formula & system & method & density of states within about 0.2 eV of the Fermi level [states/eV per atom] \\
\hline
Pt5In & (010) film, about 12 Å thick & DFT (r2SCAN) & 0.894 \\